Calculated properties

Within r2SCAN meta-GGA, Ni5Al6 (Immm) is found to have a volume of 12 Å³/atom.